We ran r²SCAN+rVV10 on a neutral Bi atom on Si's site in Si(001)-(2×1):H at an in-plane strain of +3.0% (A = 2.51 nm² per surface cell) (remark: this method missed its lab check) and found that its E_seg(9→6), negative = favourable is -0.02 eV and its energy of segregation from the ninth to the first atomic layer, with the H of that site evolved as ½ H2 gas, negative when favourable is -1.38 eV.